intermetallic In<sub>8</sub>GaBi<sub>6</sub> (space group R-3, rhombohedral) | r²SCAN+rVV10 | enthalpy of formation: 0.1 eV per atom
intermetallic TiFeIrSn (space group F-43m, cubic), Ir-193 Moessbauer spectrometry | r²SCAN | chemical isomer shift of Ir relative to iridium metal: 0.21 mm/s
NH4Ge3O4(BO4) (space group P-1) | r²SCAN | N-site V<sub>zz</sub>: 0.65 ×10²¹ V/m² | EFG asymmetry parameter η at the N site: 0.47 | N quadrupolar coupling constant C<sub>Q</sub> (absolute value): 0.322 MHz | highest-frequency N NQR line: 0.279 MHz | B-site V<sub>zz</sub>: -0.24 ×10²¹ V/m² | EFG asymmetry parameter η at the B site: 0.96
MgH2 (space group Pbca) | r²SCAN | density of states effective mass for electrons: 0.66 mₑ | effective density of states for electrons at room temperature: 1.3e+19 cm⁻³ | energy separation between the two lowest conduction bands: 0.43 eV | hole eff. mass: 0.73 mₑ | hole DOS effective mass: 1.3 mₑ | effective DOS N<sub>v</sub> (T = 300 K): 3.6e+19 cm⁻³
Rb<sub>3</sub>NaIrO<sub>6</sub> (rubidium sodium iridium oxide) (space group R-3c, rhombohedral) | r²SCAN | distance to the convex hull: 22 meV/atom | crystal binding energy relative to isolated atoms: 3.77 eV per atom | volumetric mass density: 4.90 g/cc | formation energy with SOC: -1.283 eV per atom
RbEuBr<sub>3</sub> (rubidium europium bromide) (space group I4/mcm, tetragonal) | r²SCAN+rVV10 | m<sub>e</sub>* (∥ ab): 0.38 mₑ | electron mass parallel to the c-axis: 0.36 mₑ
intermetallic Rh<sub>3</sub>Pt<sub>3</sub>Sn<sub>2</sub> (space group Pmmm, orthorhombic), Sn-119 Moessbauer spectrometry | r²SCAN | chemical isomer shift of tin relative to SnO<sub>2</sub> or CaSnO<sub>3</sub>: 1.45 mm/s | electric quadrupole splitting at the tin nucleus: -0.23 mm/s | Sn-site V<sub>zz</sub>: 2.47 ×10²¹ V/m² | EFG asymmetry parameter η at the Sn site: 0.93
C<sub>20</sub>H<sub>24</sub>N<sub>6</sub>NiO<sub>4</sub> (space group P-1, triclinic) | r²SCAN+rVV10 | ⟨q<sub>Bader</sub>⟩(N): -0.85 e | ⟨q<sub>Bader</sub>⟩(H): 0.13 e | ⟨q<sub>Bader</sub>⟩(Ni): 0.94 e | ⟨q<sub>Bader</sub>⟩(C): 0.19 e | ⟨q<sub>Bader</sub>⟩(O): -0.70 e
TlCeCuS<sub>3</sub> (thallium cerium copper sulfide) (space group Cmcm, orthorhombic) | r²SCAN | effective mass of electrons: 27.00 mₑ
intermetallic Zr<sub>3</sub>TaZn<sub>8</sub> (space group R3m, rhombohedral) | r²SCAN | Ta spin moment magnitude (with SOC): 0.26 μB
AgF<sub>5</sub>Te (space group Pnma, orthorhombic) | r²SCAN+rVV10 shifted to the HSE06 gap | direct-transition absorption onset at α = 1 × 10⁴ cm⁻¹: 5.72 eV | computed offset of the absorption onset above the band gap: 0.37 eV | direct-transition absorption onset at α = 10 × 10⁴ cm⁻¹: 6.68 eV | direct contribution to the absorption coefficient at 589 nm: 0.00 per μm | photovoltaic efficiency limit of a 0.5 μm film from direct optical transitions: 0.0 %
Nb6Mo5Pd (space group Immm) | r²SCAN | (ρλ)_max (worst transport axis): 15.5 ×10⁻¹⁶ Ω m²
Cs<sub>2</sub>STe<sub>2</sub>Ti (space group C2/m, monoclinic) | r²SCAN+rVV10 | Ti-site V<sub>zz</sub>: 3.39 ×10²¹ V/m² | EFG asymmetry parameter η at the Ti site: 0.39 | Ti quadrupolar coupling constant C<sub>Q</sub> (absolute value): 20.2 MHz | highest-frequency Ti NQR line: 4.27 MHz | S-site V<sub>zz</sub>: -1.21 ×10²¹ V/m² | EFG asymmetry parameter η at the S site: 0.87
Mg<sub>14</sub>ZnNiO<sub>16</sub> (magnesium zinc nickel oxide) (space group Pmmm, orthorhombic) | r²SCAN+U | ⟨q<sub>Bader</sub>⟩(Mg): 1.74 e | ⟨q<sub>Bader</sub>⟩(Zn): 1.30 e | ⟨q<sub>Bader</sub>⟩(Ni): 1.24 e | ⟨q<sub>Bader</sub>⟩(O): -1.69 e
intermetallic Ti<sub>6</sub>Pt<sub>7</sub>Al<sub>16</sub> (space group Fm-3m, cubic) | r²SCAN | reflectance at a wavelength of 450 nm: 48 % | reflectance at a wavelength of 550 nm: 55 % | reflectance at a wavelength of 633 nm: 55 % | reflectance at a wavelength of 650 nm: 54 %
ordered Sr<sub>1.5</sub>Ca<sub>0.5</sub>Bi (space group Ibam, orthorhombic) | r²SCAN+rVV10 | Ca spin moment magnitude (with SOC): 0.24 μB
C2H9NO6P2 (space group P-1) | r²SCAN+rVV10 | ⟨q<sub>Bader</sub>⟩(C): -0.45 e | ⟨q<sub>Bader</sub>⟩(H): 0.42 e | ⟨q<sub>Bader</sub>⟩(P): 3.66 e | ⟨q<sub>Bader</sub>⟩(O): -1.51 e | ⟨q<sub>Bader</sub>⟩(N): -1.12 e
CsCdRuBr6 (space group C2) | r²SCAN+rVV10 | Cd-site V<sub>zz</sub>: 2.21 ×10²¹ V/m² | EFG asymmetry parameter η at the Cd site: 0.47 | Ru-site V<sub>zz</sub>: 16.6 ×10²¹ V/m² | EFG asymmetry parameter η at the Ru site: 0.38 | Ru quadrupolar coupling constant C<sub>Q</sub> (absolute value): 184 MHz | highest-frequency Ru NQR line: 53.8 MHz
ordered In<sub>0.25</sub>Al<sub>0.75</sub>N (space group Cm, monoclinic) | r²SCAN | effective mass of holes in the b direction: 0.60 mₑ | m*<sub>h</sub>,∥c: 2.9 mₑ | effective mass of holes normal to the (100) plane: 48 mₑ
intermetallic Rh<sub>4</sub>PdGa<sub>3</sub> (space group P4/mmm, tetragonal) | r²SCAN | logarithmic volume derivative of the magnetic moment: 1.59 | K: 210 GPa
Ba<sub>2</sub>SrMoO<sub>6</sub> (barium strontium molybdenum oxide) (space group I4/m, tetragonal) | r²SCAN | ⟨q<sub>Bader</sub>⟩(Ba): 1.60 e | ⟨q<sub>Bader</sub>⟩(Sr): 1.58 e | ⟨q<sub>Bader</sub>⟩(Mo): 2.89 e | ⟨q<sub>Bader</sub>⟩(O): -1.28 e
Eu2AmTaO6 (space group P21/c) | HSE06 | computed band-gap energy: 1.1 eV
BaSrCo<sub>2</sub>O<sub>6</sub> (barium strontium cobalt oxide) (space group P-6m2, hexagonal) | r²SCAN+U shifted to the HSE06 gap | n<sub>⊥c</sub> (λ = 589 nm): 2.38 | refractive index for 589 nm light polarised parallel to the c-axis: 2.77
C10H11N3O5 (space group P-1) | r²SCAN+rVV10 | computed band-gap energy: 2.4 eV
intermetallic La<sub>6</sub>CoSn<sub>2</sub> (space group Fm-3m, cubic), Sn-119 Moessbauer spectrometry | r²SCAN | chemical isomer shift of tin relative to SnO<sub>2</sub> or CaSnO<sub>3</sub>: 1.78 mm/s | electric quadrupole splitting at the tin nucleus: 0.00 mm/s
LiN<sub>4</sub>Na<sub>3</sub>O<sub>12</sub> (space group R32, rhombohedral) | r²SCAN | basal-plane hole effective mass: 8.5 mₑ
Eu<sub>2</sub>O<sub>2</sub>S (space group P-3m1, trigonal) | r²SCAN | real permittivity ε′ at 633 nm: 3.4 | ε<sub>2</sub> at 633 nm: 1.9
C<sub>4</sub>H<sub>12</sub>N<sub>2</sub>O<sub>13</sub>Sr<sub>2</sub> (space group P-1, triclinic) | r²SCAN+rVV10 shifted to the HSE06 gap | direct-transition absorption onset at α = 1 × 10⁴ cm⁻¹: 5.35 eV | computed offset of the absorption onset above the band gap: 0.38 eV | direct-transition absorption onset at α = 10 × 10⁴ cm⁻¹: 6.69 eV | direct contribution to the absorption coefficient at 589 nm: 0.00 per μm | photovoltaic efficiency limit of a 0.5 μm film from direct optical transitions: 0.0 %
LiSr<sub>2</sub>InGe<sub>2</sub> (lithium strontium indium germanide) (space group Pnma, orthorhombic) | r²SCAN | L*: 78 | redness (a*): 0.00 | b* (CIELAB color): -2 | chroma in the CIE L*a*b* colour space: 2
intermetallic BaNiAl<sub>4</sub> (space group Cmcm, orthorhombic) | r²SCAN (remark: metallic, and in good metals electrons carry most of the heat) | bulk modulus divided by modulus of rigidity: 1.24 | longitudinal wave velocity: 5.45 km s⁻¹ | sound velocity v<sub>T</sub> (shear mode): 3.40 km s⁻¹ | v<sub>m</sub>: 3.75 km s⁻¹ | Debye temperature (Θ<sub>D</sub>): 410 K | theoretical minimum κ<sub>L</sub>: 0.92 W m⁻¹ K⁻¹
intermetallic Mg<sub>3</sub>Ga<sub>2</sub>Al<sub>3</sub> (space group P6<sub>3</sub>/mmc, hexagonal) | r²SCAN | enthalpy of formation: 0.0 eV per atom
Tl<sub>2</sub>Cr<sub>3</sub>O<sub>12</sub> (thallium chromium oxide) (space group Pbcn, orthorhombic) | r²SCAN | 2p-projected electron count per O site in the occupied bands: 4.7 | barycentre of the filled part of the O 2p band referenced to the valence band edge E<sub>v</sub>: -2.00 eV